Computed values

[PBEsol ΔSCF on r²SCAN+rVV10 geometries] bare α-Al2O3(0001), surface Al atom (bonded to 3 O, and to F of the adsorbate; 0.3 Å above the adsorbate-free surface's top heavy atom) beside reacted CF3COOH (split into C2F3O2 (on Al) and H (on O)), coverage 0.73 per nm² (remark: its lab check passed, but had no case like this; other products may be lower): Al 2p3/2 relative binding energy (substrate line set to zero) = 0.49 eV